SrLaSi4 [I-4m2], (100) surface, 4.4 Å film
functional: r2SCAN
calculated band gap: 0.00 eV

L21 VNi2Ga, (110) surface, 6.1 Å thick layer
functional: HSE06
calculated band gap: 0.00 eV

Ga2AlB2As5 [R3m, #160], (11-20) surface, 3.7 Å thick layer
functional: PBEsol
remark: doubtful: this method may have relaxed the cell to another structure than the given one
calculated band gap: 0.91 eV

cesium calcium bromide (CsCaBr3) [Cmcm, #63], (100) surface, 8.6 Å thick layer
functional: HSE12s
calculated band gap: 4.56 eV

MnPd2O6 [P-31m, #162]
functional: HSE06
calculated band gap: 2.36 eV

Nb2Mo [I4/mmm, #139]
functional: HSE12
calculated band gap: 0.00 eV

Nb2Pd [Fmmm, #69], (100) surface, 3.6 Å thick layer
functional: r2SCAN
calculated band gap: 0.00 eV

Hf2ZrCoCu2Al3 [Amm2, #38]
functional: SOGGA
calculated band gap: 0.00 eV

CuSbS2 [C2/c], (110) surface, 4.9 Å film
functional: SOGGA
calculated band gap: 0.61 eV
observed: bulk CuSbS2 (phase not stated): band gap 1.55 eV (300 K, indirect, optical absorption)

Mg5SSe4 [Immm, #71], (010) surface, 5.4 Å thick layer
functional: vdW-DF
calculated band gap: 2.63 eV

lead selenide (PbSe) [P63/mmc, #194]
functional: HSE06
calculated band gap: 0.17 eV
observed: PbSe (phase not stated): band gap 0.26 eV (298 K, direct, at L, optical absorption)

InGa2PSb2 [Cm], (010) surface, 4.2 Å film
functional: HSE06
calculated band gap: 1.89 eV

MoCo2, (001) film, about 8 Å thick ({0001} on the underlying hexagonal axes), with Ru for the outermost Co
functional: vdW-DF2
calculated band gap: 0.00 eV

Rb2CdCl2Br2 [I4/mmm, #139], (001) surface, 8.4 Å thick layer
functional: PBEsol
calculated band gap: 2.98 eV

Ti2CoIn [C2/m, #12], (100) surface, 12.3 Å thick layer
functional: BEEF-vdW
calculated band gap: 0.00 eV

CdHg2Zn2Se5 [Imm2, #44], (010) surface, 4.2 Å thick layer
functional: HSE06
calculated band gap: 2.20 eV

NbPd2, (010)-oriented film, approximately 10 Å thick, with Ag on the outermost Pd sites
functional: HSE06
calculated band gap: 0.00 eV

CaSc4Pd5, (110)-oriented film, thickness: approx. 9 Å, indexing: ordered cell, substitution: Ba for outermost Ca
functional: HSE06
calculated band gap: 0.00 eV

Nb10Se3O [Amm2]
functional: HSE06+D3(BJ)
calculated band gap: 0.00 eV

MnHgSe2 [R-3m, #166], (11-20) surface, 6.7 Å thick layer
functional: HSE06
calculated band gap: 0.00 eV

K2CdCl4 [C2/m, #12], (100) surface, 5.7 Å thick layer
functional: optB88-vdW
calculated band gap: 3.66 eV

cesium dibromoiodide (CsIBr2) [R-3m, #166]
functional: HSE06
calculated band gap: 3.07 eV

Nb8Ir [I4/mmm, #139], (100) surface, 9.7 Å thick layer
functional: HSE06
calculated band gap: 0.00 eV

β-TiCu3, (100) surface, 4.3 Å thick layer
functional: PBEsol
calculated band gap: 0.00 eV

Mg2GaPN4 [Pmn21, #31]
functional: HSE06
calculated band gap: 4.06 eV

Y3PtPd2Sn3 [P-62m], (10-10) surface, 12.9 Å film
functional: HSEsol
calculated band gap: 0.00 eV

KAgF6 [R-3m, #166], (11-20) surface, 3.8 Å thick layer
functional: HSEsol
calculated band gap: 3.77 eV

Y2CuO4 [Cmce, #64], (110) surface, 4.9 Å thick layer
functional: r2SCAN
calculated band gap: 0.00 eV

Rb3Li2I5 [Immm, #71]
functional: HSE06
calculated band gap: 4.44 eV

CoNi2Al4 [C2/m], (100) surface, 4.4 Å film
functional: r2SCAN
calculated band gap: 0.00 eV

MgLaYAl [F-43m, #216]
functional: HSE06
calculated band gap: 0.00 eV

TiCoRhAl [I-4m2, #119]
functional: HSE06
calculated band gap: 0.00 eV